First-principles data

With LAK on r2SCAN geometries, we obtain for a Zn atom (neighbours O at 1.90, 1.98 and 2.04 Å; H at 1.74 Å; nearest metal Ga at 2.85 Å; 1.74 Å from the defect) at an O vacancy holding one H (charge +1; as H on metal; the missing O was bonded to 2 In and 1 Zn; nearest metals Zn at 1.8 Å, In at 2.1 Å, In at 2.1 Å, Ga at 3.3 Å and Zn at 3.5 Å) in amorphous InGaZnO4 quenched at 3 K/ps (remark: such values missed their lab check; a learned potential made the glass) a nuclear quadrupole coupling constant C_Q of ⁶⁷Zn of 24.9 MHz and a quadrupolar asymmetry parameter ηQ of 0.61.

With r2SCAN, we obtain for antipolar orthorhombic (Pbca) ZrO2 with Si on 6.25% of the cation sites and uncompensated vacancies on 1.56% of the O sites (stress-free, one quasi-random Zr30Si2O63 cell) (remark: not checked against measurements) a ΔE relative to the polar Pca2_1 phase of 22.3 meV per formula unit.

With LAK + Boltzmann transport with a constant relaxation time, we obtain for LiLaGe2 [Pnma] (r2SCAN-relaxed structure, b < a < c) (remark: the same calculation in r2SCAN missed its lab check on Hall coefficients for a constant mean free path; so anisotropic that a polycrystal's value can lie far from the mean) an initial slope dρ_H/dB of the ordinary Hall resistivity for B ∥ a at 295 K (negative if electron-like) of -13.1 ×10⁻¹⁰ m³/C, an ordinary low-field Hall coefficient RH for B ∥ b at 295 K (negative for electrons) of -9.62 ×10⁻¹⁰ m³/C, an ordinary weak-field Hall coefficient at 295 K with the field along the c axis (negative for electron-like carriers) of 3.18 ×10⁻¹⁰ m³/C and a directional mean of the ordinary Hall coefficient for ωcτ ≪ 1 at 295 K (RH < 0 for electrons) of -6.50 ×10⁻¹⁰ m³/C.

With rev-vdW-DF2//r2SCAN+rVV10, we obtain for the etch step *Rh + *O → RhO(g) (the Rh is an adatom, and takes O from the terrace) on Rh(111) with a terrace O coverage of 1.0 nm⁻² (lateral cell area of 0.99 nm²) (remark: not checked against measurements; its electronic state is in doubt; r2SCAN+rVV10's magnetism here may be an artefact; the open-shell product is less sure) an overall activation barrier including product desorption (maximum energy increase from any state to a subsequent one) of 4.43 eV.

With LC-ωPBE-D3(BJ)/SMD//B3LYP-D4, we obtain for HF + SiF3(OGe(OH)3) → SiF4 + Ge(OH)4 (in water) (1 mol dm⁻³ in pure water, undissociated forms, no explicit solvent) (remark: checked against only a few measurements; the continuum hydrates HF too weakly) a reaction free energy at 25 °C of -11.6 kJ mol⁻¹.

With HSE06, we obtain for a Fe atom occupying a Zn lattice site (Fe_Zn) in zincblende ZnSe (remark: this method missed its lab check on levels) a zero-phonon line for electron capture in charge state +1 of 2.12 eV, a relaxation energy for electron capture in charge state +1 of 0.25 eV, an average phonon energy for electron capture in charge state +1 of 25 meV, a Huang–Rhys factor S (lower bound, electron capture, q = +1) of 9.8, a classical electron capture barrier for charge state +1 of 3.51 eV and an emission peak energy for radiative electron capture in charge state +1 of 1.87 eV.

With rev-vdW-DF2, we obtain for a single O atom adsorbed on a free-standing 2H-WS2 monolayer at +2% biaxial strain a lowest-energy charge state for a mid-gap Fermi level of 0.00 e.

With rev-vdW-DF2//r2SCAN+rVV10, we obtain for the reaction Ru(EtCp)2 → Ru(EtCp)* + EtCp* (Ru(EtCp)2 = bis(ethylcyclopentadienyl)ruthenium) at a full inhibitor layer of butanal (bound by butanal → C4H7O* + ½ H2; 5.9 per nm²) on clean (110) facet of Mo (lateral cell area: 1.54 nm²) (remark: not checked against measurements; a structure isn't fully relaxed; from a constrained structure, not a true saddle; its electronic state is in doubt) an apparent barrier (transition state vs. separated reactants) of 8.31 eV, a barrier height measured from the adsorbed state of 8.85 eV and a shift of the transition-state energy by the inhibitor, inhibited less uninhibited surface, each at its best site of 10.48 eV.

Calculations on the reaction Al(CH3CH(CH2)CH3)(iPr-amd)* → Al(iPr-amd)* + CH3CH(CH2)CH3* on Al-terminated θ-CuAl2(001) (iPr-amd: N,N'-diisopropylacetamidinate) with rev-vdW-DF2 (remark: this method missed its lab check; the saddle has no imaginary mode on a rigid slab) yield an ETS − EIS, with the adsorbed reactant as initial state of 0.79 eV.

Calculations on the gas-phase reaction TiCp2(OMe)2 → TiCp2(OMe) + OMe with a collision-limit estimate on ωB97M-V//PBE0-D3(BJ) (remark: not checked against measurements; unsure, as CCSD(T) disagrees) yield an upper limit of log10 k∞ (k∞ in s⁻¹) at 200 °C of -8.7, an upper limit of log10 k∞ (k∞ in s⁻¹) at 300 °C of -3.8 and an upper limit of log10 k∞ (k∞ in s⁻¹) at 400 °C of -0.3.

With PBEsol on r2SCAN+rVV10 geometries, we obtain for a ferroelectric Pca2_1 Hf0.5Zr0.5O2(001) film sandwiched between Mo(110) electrodes under short-circuit conditions (8 cation layers thick, ordered alloy, bcc Mo strained to match the film, abrupt single-domain model, polarization referenced to cubic fluorite, top interface with all outermost cations replaced by Y and 1/2 O removed per outermost cation, polarization pointing away from that interface) (remark: not checked against measurements) an out-of-plane electric field in the film (negative when opposite to the polarization) of -8.9 MV/cm.

Calculations on lithium- and titanium-codoped wurtzite GaN, with 4.17% and 8.33% of cation sites occupied, respectively (stress-free, Ga42Ti4Li2N48 SQS supercell, one configuration) with r2SCAN (remark: not checked against measurements) yield a static relative permittivity εr normal to c at constant strain of 10.40 and a static k value along c at fixed strain of 11.69.